Task: estimate the DFT-HSE06 result for a neutral Zn-on-Cd antisite (Zn$_{Cd}$) (next to 4 Se) in monoclinic ordered Cd$_{0.6}$Zn$_{0.4}$S$_{0.2}$Se$_{0.8}$ (space group No. 8) (relative to the pure elements, supercell of 30 atoms) (remark: doubtful: it includes the strain energy of another functional's geometry).
Answer: defect formation energy -0.3 eV

Task: estimate the DFT-PBEsol result for a neutral missing Ba atom (v$_{Ba}$) (site 1 of 3) in tetragonal Ag$_4$AuBa$_5$ (space group No. 123) (relative to the pure elements, supercell of 40 atoms) (remark: doubtful).
Answer: defect formation energy 1.4 eV

Q: What does PET-OMAD-S (machine-learned potential) give for a neutral missing Hf atom (v$_{Hf}$) in trigonal HfSc$_2$N$_3$ (space group No. 164) (relative to the pure elements, supercell of 24 atoms)?
A: The defect formation energy is 5.5 eV.

Q: What does DFT-r2SCAN give for a neutral missing Al atom (v$_{Al}$) in monoclinic Ta$_2$AlLaO$_8$ (space group No. 8) (relative to the pure elements, supercell of 48 atoms)?
A: The defect formation energy is 9.9 eV.

Task: estimate the DFT-r2SCAN result for a neutral missing Zr atom (v$_{Zr}$) (next to 1 Y, 4 Zn and 8 Zr) in tetragonal ZnZr$_2$Y (space group No. 99) (relative to the pure elements, supercell of 32 atoms).
Answer: defect formation energy 2.0 eV

Q: What does DFT-PBEsol give for neutral H at an interstitial site (H$_{i}$) in monoclinic HgSn$_2$Pb$_3$Te$_6$ (space group No. 6) (relative to the pure elements, supercell of 24 atoms)?
A: The defect formation energy is 1.1 eV.

Task: estimate the DFT-r2SCAN result for a neutral missing Ag atom (v$_{Ag}$) (14-fold site) in trigonal Ag$_3$Au$_2$Mg$_4$ (space group No. 164) (relative to the pure elements, supercell of 36 atoms).
Answer: defect formation energy 0.5 eV

Task: estimate the r2SCAN+D3(BJ) result for a neutral native P interstitial (P$_{i}$) in tetragonal Ba$_4$P$_2$S (space group No. 141) (relative to the pure elements, supercell of 28 atoms) (remark: doubtful).
Answer: defect formation energy 0.2 eV

Q: What does DFT-HSE06 give for a neutral missing S atom (v$_{S}$) in rhombohedral Y$_8$NSe$_3$S$_3$ (space group No. 166) (relative to the pure elements, supercell of 30 atoms) (remark: doubtful: it includes the strain energy of another functional's geometry)?
A: The defect formation energy is 4.7 eV.

Q: What does DFT-HSE06 give for a neutral missing O atom (v$_{O}$) (site 1 of 4) in triclinic FePO$_4$ (space group No. 2) (relative to the pure elements, supercell of 36 atoms) (remark: doubtful: it includes the strain energy of another functional's geometry)?
A: The defect formation energy is 4.3 eV.

Task: estimate the DFT-r2SCAN result for a neutral missing Br atom (v$_{Br}$) (next to 3 Ca) in a sheet of MnCa$_2$Br$_6$ (relative to the pure elements, supercell of 27 atoms).
Answer: defect formation energy 4.9 eV

Q: What does DFT-HSE06 give for a neutral Al-on-Zr antisite (Al$_{Zr}$) in trigonal Al$_3$NiPtCoZr$_3$ (space group No. 143) (relative to the pure elements, supercell of 27 atoms) (remark: doubtful: it includes the strain energy of another functional's geometry)?
A: The defect formation energy is 1.2 eV.

Q: What does r2SCAN+SOC give for a neutral Sr-on-Ba antisite in Ba2SrZn (space group P4/mmm) (32-atom cell, from the pure elements) (remark: doubtful: it includes the strain energy of another functional's geometry)?
A: The defect formation energy is 0.1 eV.

Q: What does DFT-r2SCAN give for a neutral vanadium-on-Ti antisite in tetragonal SnV$_2$Ti (space group No. 131) (relative to the pure elements, supercell of 32 atoms)?
A: The defect formation energy is 0.0 eV.

Q: What does DFT-r2SCAN give for a neutral Mg vacancy in MgRh2Si (space group Fm-3m) (32-atom cell, from the pure elements)?
A: The defect formation energy is 0.7 eV.

Q: What does r2SCAN+rVV10 give for a neutral Zn-on-Cd antisite in MgCdZnO3 (space group P63mc) (48-atom cell, from the pure elements)?
A: The defect formation energy is -1.1 eV.

Q: What does rev-vdW-DF2 give for a neutral Be-on-Ta antisite (Be$_{Ta}$) in rhombohedral Ta$_2$Be$_{17}$ (space group No. 166) (38-atom supercell, Ta-rich conditions) (remark: doubtful: it includes the strain energy of another functional's geometry)?
A: The defect formation energy is 2.5 eV.

Task: estimate the DFT-HSE06 result for a neutral Co vacancy in MgVRuCo (space group F-43m) (32-atom cell, from the pure elements) (remark: doubtful: it includes the strain energy of another functional's geometry).
Answer: defect formation energy 2.4 eV

Task: estimate the DFT (LDA) result for a neutral V vacancy (14-fold site) in V4W3Cr (space group P4/mmm) (32-atom cell, from the pure elements) (remark: doubtful: it includes the strain energy of another functional's geometry).
Answer: defect formation energy 4.3 eV

Task: estimate the DFT-HSE06 result for a neutral Xe interstitial in CaIn2PbCl6 (space group R3) (30-atom cell, from the pure elements) (remark: doubtful: it includes the strain energy of another functional's geometry).
Answer: defect formation energy 0.9 eV

Q: What does DFT-HSE06 give for a neutral missing F atom (v$_{F}$) (next to 2 Pt) in trigonal PdPt$_2$F$_9$ (space group No. 150) (relative to the pure elements, supercell of 36 atoms) (remark: doubtful: it includes the strain energy of another functional's geometry)?
A: The defect formation energy is 1.4 eV.

Q: What does DFT-PBEsol give for neutral Li at an interstitial site (Li$_{i}$) in rhombohedral CuK$_3$C$_4$N$_4$ (space group No. 161) (relative to the pure elements, supercell of 24 atoms)?
A: The defect formation energy is 0.9 eV.

Task: estimate the DFT (LDA) result for a neutral Ge-on-Tl antisite (Ge$_{Tl}$) in rhombohedral MnTl$_2$GeCl$_6$ (space group No. 148) (relative to the pure elements, supercell of 30 atoms) (remark: not the ground state; doubtful: it includes the strain energy of another functional's geometry).
Answer: defect formation energy 2.7 eV

Task: estimate the DFT-PBEsol result for a neutral missing Sc atom (v$_{Sc}$) (13-fold site) in triclinic Sc$_3$Se (space group No. 1) (32-atom supercell, Sc-rich conditions) (remark: doubtful: it relaxed to a cell whose proportions differ from the given one's by over 8%).
Answer: defect formation energy 1.3 eV